Calculated properties

Calculations on a Sb-on-Sn substitution in Zn₂SnSe₄ (I-42m) (1 of 5 replaced) with LDA yield a total magnetization of the cell of 0.925 μB and a maximum local spin moment of 0.178 μB.
With GGA-PBEsol, we obtain for the (11-20) surface of Fe2Si (P-3m1) (3.9 Å film) a density of states N(E) averaged over approximately EF ± 0.2 eV of 0.889 states/eV per atom, a spin polarisation in the vicinity of the Fermi level of -13.32 % and a maximum local spin moment of 2.044 μB.